We ran LDA on the (110) surface plane of BaSrAl$_2$ [Cmcm] (8.8 Å film) and found that its surface energy is 0.83 J/m².

When BiSbSSe$_2$ [Pm] is calculated with PET-OMat-S+D3(BJ) (machine-learned potential), the volume is 26.5 Å³ per atom.

We ran r2SCAN+rVV10 on CoCu [R$\bar{3}$m] and found that its volume is 11.0 Å³ per atom.

We ran r²SCAN on NbNi$_3$ [P6$_3$/mmc] and found that its lattice constant a is 5.092 Å, its lattice constant c is 4.287 Å, its density is 9.281 g/cm³, its mean distance to the nearest neighbour is 2.498 Å and its shortest distance between two atoms is 2.482 Å.

We ran SevenNet-0 (machine-learned potential) on the neutral Si self-interstitial in Ca$_2$Pd$_4$Ge$_3$Si [P$\bar{4}$m2] (30-atom cell, from the pure elements) and found that its formation energy is 1.15 eV.

We ran BEEF-vdW on the neutral Al self-interstitial in InGa$_5$AlSb$_7$ [Cm] (42-atom cell, from the pure elements) (remark: doubtful: it includes the strain energy of another functional's geometry) and found that its formation energy is 1.70 eV.

We ran PBEsol on a Cr-on-Ti substitution in cubic titanium carbide (3.7% Cr) and found that its lattice constant a is 4.283 Å, its mean distance from the doped site to its 6 nearest neighbours is 2.095 Å and its change in volume per atom is -0.730 %.

When La$_2$CuAuIn$_6$ [Amm2] is calculated with PBEsol, the density is 8.481 g/cm³, the mean distance to the nearest neighbour is 2.737 Å, the lattice constant a is 6.455 Å, the lattice constant b is 6.429 Å, the lattice constant c is 11.58 Å and the mean distance from Cu to its 5 nearest neighbours is 2.580 Å.

We ran PBEsol on the (10$\bar{1}$0) surface plane of Fe$_6$Ge$_2$P [P$\bar{6}$2m] (16.4 Å film) and found that its surface energy is 2.02 J/m².

We ran PBEsol on Ca$_4$Ag$_2$BiSbS$_8$ [C2/m] and found that its formation energy is -1.15 eV per atom.

When In$_5$P$_4$Sb [I$\bar{4}$m2] is calculated with MACE-MPA-0 (machine-learned potential), the shear modulus (Hill average) is 24.18 GPa, the Young's modulus (Hill average) is 64.01 GPa, the elastic constant C11 is 98.24 GPa, the elastic constant C12 is 34.38 GPa, the elastic constant C13 is 49.97 GPa and the elastic constant C33 is 79.38 GPa.

When Pt3Al [Pm-3m] is calculated with vdW-DF3-opt2, the density of states within about 0.4 eV of the Fermi level is 0.605 states/eV per atom.

We ran PBEsol on Cu substituting for Pd in Sc2Pd2Ge [C2/c] (1 in 12) and found that its density of states within about 0.4 eV of the Fermi level is 0.571 states/eV per atom.

When Tl2Cu2HfSe4 [C2/m] is calculated with r²SCAN, the lattice constant a is 14.38 Å, the lattice constant b is 3.907 Å and the lattice constant c is 7.969 Å.

We ran PBEsol on the (010) surface plane of Ca$_5$MnP$_4$ [Cm] (6.1 Å film) (remark: not the ground state) and found that its surface energy is 1.19 J/m².

We ran HSE06 on a neutral Y-on-Sc antisite defect (site 3 of 5) in YSc$_5$InN$_7$ [Cm] (28-atom cell, from the pure elements) (remark: doubtful: it includes the strain energy of another functional's geometry) and found that its formation energy is 0.71 eV.